Computed values

LaIr (P63/mmc) / PBEsol / ρph(300 K) in the ab plane 17.29 μΩ-cm / e-ph resistivity at 300 K (I ∥ c) 16.82 μΩ-cm / electron-phonon coupling constant λ 0.168 / electronic MFP λe (T = 300 K) 16.27 nm
cubic Cu3Ge (Pm-3m, #221) / r2SCAN / E_form 0.03 eV atom⁻¹
cubic Ba3AlO (Pm-3m, #221), at the lattice parameters of Ba3InO / HSE06 / theoretical bandgap energy 0.00 eV
monoclinic PbSi3 (C2/m, #12) / PET-OMat-S (machine-learned potential) (remark: without LO-TO splitting) / highest phonon wavenumber at q = 0 (without LO–TO splitting) 481 cm⁻¹
WPt (Pmma) / PBEsol (remark: without LO-TO splitting) / highest phonon wavenumber at q = 0 (without LO–TO splitting) 187 cm⁻¹
stannite-type CuMn2InSe4 (I-42m) / PBEsol+U / largest local magnetic moment (spin contribution) 4.496 μB
ZrAuCuIn (F-43m) / rev-vdW-DF2 / V/N 18.2 Å³ per atom
rhombohedral Al4P3As (R3m, #160), under 4 GPa / PET-OMAD-S+D3(BJ) (machine-learned potential) / direction-averaged lattice contribution to the thermal conductivity at 300 K 33.82 W/mK / lattice thermal conductivity κ⊥ (normal to c) at 300 K 40.35 W/mK / isotopically pure lattice thermal conductivity κ_pure at 300 K, averaged over x, y and z 33.82 W/mK